formula	symmetry	system	functional	result
Cs$_2$MnInCl$_6$	R-3m	-	r2SCAN+U+rVV10	In 5p orbital occupancy per atom 1.2; Cl 3p orbital occupancy per atom 5.6; chlorine 3p band centre (filled states only, valence band top at zero) -3.82 eV
TaNb$_3$Se$_8$	Pm	-	r2SCAN+rVV10	net magnetic moment μ 0.00 μB per atom
BiScIn2O6	R3	-	HSE06 hybrid DFT	calculated energy gap 3.81 eV
KCaCoH$_6$	F-43m	-	HSE06 hybrid DFT	calculated energy gap 4.37 eV
Ba$_3$As$_4$	Fdd2	-	r2SCAN+rVV10 shifted to the HSE06 gap	index of refraction for a-polarized light (589 nm) 4.88; n (E ∥ b, λ = 589 nm) 3.27; index of refraction along c at a wavelength of 589 nm 3.20
Cs$_2$HgPdF$_6$	I4/mmm	-	r2SCAN meta-GGA	average QTAIM charge of Cs 0.93 e; average QTAIM charge of Hg 1.28 e; average QTAIM charge of Pd 1.13 e; average QTAIM charge of F -0.71 e
La$_3$ScSb$_2$	Immm	-	r2SCAN+rVV10	elastic shear modulus 27.4 GPa; Young's modulus E 70.7 GPa; Poisson's ratio 0.29; D$_{calc}$ 6.33 g cm⁻³; inverse volume compressibility 53.8 GPa; universal elastic anisotropy index 0.65
Y2MnIr3Si4	P-4m2	-	r2SCAN with spin–orbit coupling	m$_{orb}$(Y) for M ∥ a 0.000 Bohr magnetons; m$_{orb}$(Mn) for M ∥ a 0.054 Bohr magnetons; μ$_{orb}$ of Y (spins ∥ b) 0.005 Bohr magnetons; μ$_{orb}$ of Mn (spins ∥ b) 0.061 Bohr magnetons
LaZrIr2Al	I-4m2	193Ir Mössbauer spectrum	r2SCAN meta-GGA	isomer shift at Ir nuclei with respect to a metallic Ir absorber 2.05 mm/s
Ca$_2$Ni$_4$Ge$_3$	Cmce	-	r2SCAN meta-GGA	average QTAIM charge of Ca 1.32 e; average QTAIM charge of Ni -0.38 e; average QTAIM charge of Ge -0.37 e
Y$_2$MgIr$_4$Si$_3$	P-4m2	-	r2SCAN meta-GGA	mean Bader basin volume V$_{Bader}$ of Y 14.5 Å^3; mean Bader basin volume V$_{Bader}$ of Mg 5.2 Å^3; mean Bader basin volume V$_{Bader}$ of Ir 25.2 Å^3; mean Bader basin volume V$_{Bader}$ of Si 11.9 Å^3
SrV$_6$O$_{11}$	P2$_1$/m	-	r2SCAN+U	C$_{44}$ 106 GPa; C$_{55}$ 74.4 GPa; C$_{66}$ 83.7 GPa; C$_{15}$ -10.3 GPa; C$_{25}$ -2.3 GPa; C$_{35}$ 6.4 GPa